[r2SCAN+rVV10] TiSb2(101)/In2O3(110) stack: d_min (film–substrate) = 1.73 angstrom, interface dipole potential = 0.201 eV